Calculated properties

[DFT-PBEsol] Hf3N [P6322] (remark: without LO-TO splitting): maximum zone-center phonon frequency (no LO-TO splitting) = 538 cm^-1
[DFT-PBEsol] VPd₂Pt [No. 123] (remark: without LO-TO splitting): maximum zone-center phonon frequency (no LO-TO splitting) = 222 cm^-1
[DFT-PBEsol] Cs₂MgC₂O₆ [No. 166] (remark: doubtful: it relaxed to a cell whose proportions differ from the given one's by over 8%; without LO-TO splitting): maximum zone-center phonon frequency (no LO-TO splitting) = 1408 cm^-1
[DFT (r2SCAN)] pyrite-type SnO₂, +1% axial strain along [111] at fixed cross-section (remark: without LO-TO splitting): maximum zone-center phonon frequency (no LO-TO splitting) = 647 cm^-1 [experiment: unstrained SnO2 (rutile, P42/mnm): highest zone-centre phonon = 776 cm⁻¹ (single crystal, B2g, Raman)]